Calculated properties

DFT-r2SCAN predicts that YbZnSi (space group P63/mmc) has a net magnetic moment μ of 0.00 μB/atom.
DFT-r2SCAN predicts that trigonal HfNiS2 (space group P3m1) has a calculated minimum vertical gap between the valence and conduction bands of 0.62 eV.
r2SCAN+rVV10 predicts that cubic Na3SbSe4 (space group I-43m) has a ρ_calc of 4.11 g/cm^3, an energy relative to competing phases of -5 meV per atom and an E_coh of 3.00 eV/atom.
DFT-r2SCAN predicts that ZrRe2 (space group Fd-3m) has a ρ_calc of 14.77 g/cm^3, an energy relative to competing phases of 37 meV per atom, an E_coh of 7.30 eV/atom and a N(E_F) of 1.08 per eV per atom.
DFT-r2SCAN gives rhombohedral CdGaPS (space group R3m) a ρ_calc of 4.52 g/cm^3, an energy relative to competing phases of 39 meV per atom and an E_coh of 3.19 eV/atom.
DFT-r2SCAN predicts that corundum-type Mg4O9Ta2 (space group P-3c1) has a formation enthalpy of -3.10 eV/atom.
r2SCAN, of the electrons alone, at long wavelengths predicts that tetragonal BeCdO4Si (space group I-4) has an index of refraction (n) of 1.755 and a Δn of 0.035.
DFT-r2SCAN predicts that hexagonal thorium monoselenide (space group P63/mmc) has a net magnetic moment μ of 0.00 μB/atom.